{"compound": "trigonal strontium nickel oxide Sr4Ni3O9", "space_group": "P321, no. 150", "method": "HSE06", "calculated bandgap [eV]": 2.77}
{"compound": "monoclinic strontium indium iridium oxide Sr2InIrO6", "space_group": "P2_1/c, no. 14", "method": "r²SCAN", "calculated bandgap [eV]": 0.25}